DFT results

SiH2Cl2 adsorbed on hydroxylated monoclinic ZrO2(-111), with 2.3 terminal OH, 2.3 bridging OH and 2.3 H2O per nm², coverage 0.75 per nm², reacted: split into SiH2 (on O) and 2 × Cl (on Zr), 2 Si-Cl bonds opened; r2SCAN+rVV10 (remark: not checked against measurements; other products may be lower); reactive adsorption energy from the gas (negative if exothermic) -1.96 eV